Simulation summary

[r2SCAN+SOC] ordered GaP0.4Sb0.6 in Imm2 (remark: doubtful: it includes the strain energy of another functional's geometry): ΔHf = -0.30 eV per atom
[DFT-HSE06] La2OSe2 (100) in Cmc21, 8.3 Å thick: calculated energy band gap = 2.71 eV
[DFT-PBEsol] Cs2LiCoC6N6 in Fm-3m, neutral carbon self-interstitial (C_{i}), periodic cell with 32 atoms: total spin magnetic moment of the cell = 2 μB
[DFT-r2SCAN] SnO2 in P-3m1, sheet, 2 layers: electron effective mass m* = 0.31 mₑ
[DFT-PBEsol] InGaSSe (100) in Pmn21, 3.9 Å thick: γ_surf = 0.22 J m⁻²
[DFT-PBEsol] W2Mo (100) in I4/mmm, 11.0 Å thick: γ_surf = 4.11 J m⁻²
[DFT-r2SCAN] Ti4Nb2Mo (001) in P-1, 18.1 Å thick: workfunction = 3.88 eV
[GAM] Pd5Ni (10-10) in R32, 8.1 Å thick: total magnetic moment per atom = 0.44 μB per atom
[DFT-PBEsol] ordered In0.5Al0.5P in Cm, selenium on the phosphorus site (Se_{P}) (site 1 of 6), 1 of 18 replaced (remark: doubtful): energy of substitution = 0.32 eV
[rMS-RPBEl] W5Al2C3 in R-3m, Re substituting for W (site 3 of 3), 1 in 20 (remark: doubtful: the cells may differ in a second way, such as a distortion that only some of them made, so their differences needn't come from the stated change): average DOS within approximately ±0.4 eV of the Fermi level = 0.571 states/eV per atom
[SG4] Au8Ag3Ga2 in Cmmm, neutral silver monovacancy (V_{Ag}) (10-fold site), periodic cell with 26 atoms: average DOS within approximately ±0.4 eV of the Fermi level = 0.303 states/eV per atom
[DFT-PBEsol] L12 Fe3Pt in Pm-3m, copper on the iron site (Cu_{Fe}), 1 of 24 replaced: average DOS within approximately ±0.4 eV of the Fermi level = 1.192 states/eV per atom, spin polarisation near the Fermi level = -28.16 %, total spin magnetic moment of the cell = 62.28 μB, highest spin moment of any atom = 2.638 μB
[r2SCAN+D3(BJ)] ScBi2SbTe6 in Pm, two-dimensional crystal, 2 ML: harmonic average of the effective mass of holes over crystal directions = 0.789 mₑ
[rSCAN] TiRuSi in Pnma, neutral Ti-on-Si antisite, 24-atom cell (remark: doubtful: the average over energy may be far from the value at the Fermi level itself, and can even change the other way): average DOS within approximately ±0.4 eV of the Fermi level = 0.559 states/eV per atom
[DFT-HSE06] CsCl-type IrAl, scandium on the iridium site (Sc_{Ir}), 3.12% Sc substitution: average DOS within approximately ±0.4 eV of the Fermi level = 0.225 states/eV per atom
[DFT-HSE06] Ti2PBi in P63/mmc: average DOS within approximately ±0.2 eV of the Fermi level = 0.265 states/eV per atom
[DFT-PBEsol] LaYBi2 in R-3m, Ge substituting for Bi, 1 in 14: average DOS within approximately ±0.4 eV of the Fermi level = 0.294 states/eV per atom
[SG4] Sr2Pd4SnGe3 in P-4m2: average DOS within approximately ±0.4 eV of the Fermi level = 0.506 states/eV per atom
[EAM (force field)] ordered Zr0.75Ti0.25Pd3 in P-3m1: cell volume per atom = 16.8 Å^3/atom
[DFT (LDA)] YZn6Ga2 in P4/mmm, neutral yttrium monovacancy (V_{Y}), pure-element reservoirs, 36-atom supercell (remark: doubtful: it includes the strain energy of another functional's geometry): energy of formation = 3.37 eV
[DFT-PBEsol] MgSc2Ir (110) in Fm-3m, 7.0 Å thick: calculated energy band gap = 0.00 eV
[DFT-r2SCAN] Ag2Al in P21/m, (010) surface, 8.9 Å film: γ_surf = 1.06 J m⁻²
[DFT-r2SCAN] MnFe2Ni (11-20) in R-3m, 6.1 Å thick: total magnetic moment per atom = 2.62 μB per atom
[DFT-PBEsol] Ti5V3C2N2 in Cm: average DOS within approximately ±0.4 eV of the Fermi level = 0.573 states/eV per atom